First-principles data

| Crystal | Case | Functional | Remark | Segregation energy from the same sort of site in bulk NiSi (negative if bound) (most stable site) [eV] |
|---|---|---|---|---|
| aluminum substituted for silicon at the (110) twin boundary in MnP-structured NiSi | boundary loaded with 1.47 solute atoms per nm² | RPBE | not checked against measurements | -0.29 |